First-principles data

Within r2SCAN, the coincidence interface of Ru(0001) with N-terminated WC-type TaN(0001) (16:13 surface unit cells, twist angle 13.9°, in-plane strain in TaN of 2.2% and 2.2%) (remark: not checked against measurements; an idealized interface; its electronic or magnetic state is unsure) is found to have a W_sep, cleavage plane in Ru behind its interfacial layer of 5.81 J/m².